MoNaCl6 (space group R-3) was studied in PBEsol+SOC, where its density of states within about 0.2 eV of the Fermi energy equals 0.661 states/eV per atom, its largest local spin magnetic moment μ_spin equals 0.827 μB and its largest orbital moment magnitude on any atom equals 0.153 μB.
Ga4Mn (space group Im-3m) was studied in HSE06 hybrid DFT, where its volume equals 18 A^3/atom.
Within vdW-DF-C09, 1T-niobium(IV) selenide (+3.6% shear strain between [11-20] and [0001]) is found to have a lowest Γ-point phonon frequency excluding acoustic modes (imaginary reported as negative) of 143.6 cm⁻¹.
Within vdW-DF3-opt1, Al2SSe2 (space group Imm2) is found to have a calculated E_gap of 2.2 eV.